Simulation summary

ZnCo2Y2(1 0 0) surface [Immm, no. 71], 8.1 Å slab by HISS -> work function 3.2 eV
Hf2Sb(0 0 1) surface [I4/mmm, no. 139], 4.7 Å slab by HSEsol -> work function 3.6 eV